Simulation summary

transition-state theory on r²SCAN+rVV10 (no better than guessing on published processes) run on bare W(110) as against amorphous SiO2 with 4.1 × 10¹⁴ OH/cm², initial uptake of HfCl4 after the inhibitor iodoethane (100 Pa; a layer with a one-molecule gap in each cell wherever it stays), under 10 Pa of precursor (remark: this method missed its lab check on sticking probabilities; first steps on ideal surfaces, not a film's selectivity; one patch of a glass that a learned potential made; the slab has a lower form; this approach missed its lab check on selectivity; uptake on W(110) may be too high) finished: log10 of the ratio of the uptake rate on W(110) to that on SiO2 at 150 °C = 0.0, log10 of the ratio of the uptake rate on W(110) to that on SiO2 at 250 °C = 0.0, log10 of the ratio of the uptake rate on W(110) to that on SiO2 at 350 °C = -0.3